DFT results

Task: estimate the r2SCAN result for an O atom (of a hydroxyl; neighbours Zn at 1.89 Å (which has 4 O), Zn at 1.94 Å (4 O), Zn at 2.05 Å (4 O); H at 1.060 Å; 1.06 Å from the defect) at interstitial H (charge +1; as a hydroxyl; nearest metals Zn at 2.4 Å, Zn at 2.4 Å, Zn at 2.5 Å, Zn at 2.6 Å and In at 2.6 Å) in amorphous In-Zn-O with In:Zn = 1:2 (remark: not checked against measurements; a learned potential made the glass; without the cell's charged background, about 0.2 eV higher per unit of positive charge; with the core hole its sign may differ).
Answer: O 1s XPS binding energy shift (initial-state approximation) referenced to the mean of all O sites in the defect-free film 1.13 eV and O 1s binding energy shift without final-state effects, relative to the same atom in the absence of the defect 1.12 eV

Task: estimate the HSE06-D3(BJ) on r2SCAN+rVV10 geometries result for a bilayer of SnSSe (Se-Sn-S from the bottom) on SnS2 sliding from AbC AcB to AbC BaC stacking (sites lettered from the bottom, anions in capitals, strained to a common lattice) (remark: not checked against measurements).
Answer: shift in the vacuum electrostatic potential step, Δ(V_above − V_below) -12.4 mV and half the magnitude of the change in 2D out-of-plane polarization on switching 0.055 pC/m

Task: estimate the optB86b-vdW on r2SCAN geometries result for La migration by the vacancy mechanism in CuAl2 (space group I4/mcm) (on Al's site, paired with a vacancy of Al) (remark: not checked against measurements; an upper bound; activation energies built on it missed their lab check).
Answer: activation energy for migration within the (110) plane 2.05 eV, upper limit on the migration energy for diffusion in all three dimensions 2.23 eV and peak energy of the highest impurity–vacancy exchange step, measured from the most strongly bound impurity–vacancy pair 1.69 eV

Task: estimate the rev-vdW-DF2 result for the transition state for F diffusion into Al-terminated RuAl(100) (the most weakly bound atom of an adsorbed layer of 9.8 F atoms/nm² (7 per cell), with the others left on the surface, between its most stable site on the surface and that up to 2.15 Å deep) (remark: the saddle leads to a state with another adatom moved).
Answer: maximum host displacement Δr_max due to all F atoms in the cell 1.75 Å and host deformation energy E_def (per cell, all F atoms combined) 3.45 eV

Q: What does rev-vdW-DF2 give for the reaction W(CH3)6* + H* → W(CH3)5* + CH4* on Si-terminated tetragonal WSi2(112) precovered with 7.2 H per nm² (1.24 nm² cell)?
A: The d_TS(W-C), breaking bond is 2.37 Å, the C-H bond length in the transition state (forming bond) is 1.57 Å, the transition-state imaginary-mode wavenumber with immobile slab atoms, sign dropped is 863 cm-1, the q_Bader(ads) at the TS is -0.28 e and the zero-point energy contribution to the forward activation barrier is -0.03 eV.

Task: estimate the r2SCAN+rVV10 result for the ligand transfer F* + B(CH3)3 → CH3* + BF(CH3)2, which hands CH3 to a top Ga atom (originally bonded to 5 F) on fivefold site of GaF3(01-12) (2.01 nm² cell) (remark: not checked against measurements).
Answer: energy of the most strongly bound state found relative to the separated reactants -1.54 eV and reaction energy from the strongest-bound state located to the separated products 1.52 eV

Q: What does HSE06 give for Hf on Al's site next to Ti on Al's site in wurtzite AlN (space group P63mc) (in its lowest form at each charge) (remark: not checked against measurements)?
A: The change in defect formation energy at -1.5% volumetric strain under hydrostatic deformation, charge state +1, Fermi level at the VBM is 243 meV, the change in defect formation energy at +1.5% volumetric strain under hydrostatic deformation, charge state +1, Fermi level at the VBM is -236 meV, the formation energy at -2% (001) biaxial strain relative to the unstrained crystal, charge state +1, Fermi level at the valence band maximum is 538 meV, the formation energy at +2% (001) biaxial strain relative to the unstrained crystal, charge state +1, Fermi level at the valence band maximum is -557 meV, the change in defect formation energy at -1% strain under uniaxial stress along [100] for charge state +1, most favorable orientation, Fermi level at the VBM is 84 meV and the change in defect formation energy at +1% strain under uniaxial stress along [100] for charge state +1, most favorable orientation, Fermi level at the VBM is -112 meV.

Q: What does PBEsol give for the band of the O-H stretch of hydrogen-bonded OH bonded to Ga and Hf (one mode per cell) at the reacting site after the step O-HfCl3* + H2O → O-HfCl2(OH)* + HCl (earlier: HfCl4 binds at O-H and loses Cl as HCl) on amorphous InGaZnO4 with 6.9 OH per nm² (1.2 nm² cell) (remark: one small patch, and a learned potential made the glass; other bonds also changed, which the equation doesn't show; the product may have lower forms)?
A: The average length of the stretching bonds is 0.998 Å.

Task: estimate the RPBE on r2SCAN geometries result for Sc migration by the vacancy mechanism in Ni2Si (space group Pnma) (on Ni's site, paired with a vacancy of Ni, axes b < a < c, rich limits set by the pure elements or spontaneous vacancies, ignoring other compounds) (remark: the same calculation in r2SCAN missed its lab check; diffusion in real samples may be far faster).
Answer: E_a for diffusion, equilibrium c_v, Ni-rich 2.54 eV and E_a for diffusion, equilibrium c_v, Si-rich 1.77 eV

Q: What does RPBE//rev-vdW-DF2 give for the reaction H2O* → OH* + H* on Ir(111) precovered with 2.9 PF3 per nm² (1.03 nm² cell)?
A: The forward activation barrier from the adsorbed reactant is 1.00 eV, the activation barrier for the back reaction starting from separately adsorbed products is 0.47 eV and the change in transition-state energy from the clean surface, with both energies relative to the gas is 0.12 eV.

Task: estimate the r2SCAN-D4/SMD//B3LYP-D4 result for the aqueous cleavage of the Si-O bond of Si(OH)3-OGe(OH)3 (a cluster model of SiGe's oxide) by HF2⁻ with NH4⁺ (3 further explicit waters, etchant at 1 mol/L, its parts already together, associative path) (remark: this method missed its lab check).
Answer: Gibbs free energy of the reactant complex relative to the separated reactants at 25 °C -9.9 kJ mol⁻¹, ΔG_TS1 relative to the sum of the isolated reactants (Si–F bond making, T = 25 °C) 36.5 kJ mol⁻¹, Gibbs free energy of the first intermediate (adduct) relative to the separated reactants at 25 °C 15.5 kJ mol⁻¹, Gibbs free energy of the second intermediate (adduct) relative to the separated reactants at 25 °C 21.6 kJ mol⁻¹ and Gibbs free energy of the product complex relative to the separated reactants at 25 °C -13.0 kJ mol⁻¹

Q: What does r2SCAN+rVV10//rev-vdW-DF2 give for the reaction RhCp(CO)2* + O* → Rh(CO)2* + cyclo[CH(O)CHCHCHCH]* on Rh(100) (remark: the same calculation in rev-vdW-DF2 missed its lab check; an adsorbate's ring lies on the surface, and has nearly left its metal; the path's real top is probably higher; only an estimate, as no saddle converged)?
A: The ΔE‡ from the separately adsorbed reactants is 1.14 eV.